Calculated properties

Sc4BiAsSe2 (#10), neutral Se vacancy (site 2 of 2), cell size N_atoms = 32 by mBEEF → density of states within about 0.4 eV of the Fermi level 0.482 states/eV per atom
δ-WN (P-6m2), Co substituting for W, 1 in 18 by MS0 → density of states within about 0.4 eV of the Fermi level 0.443 states/eV per atom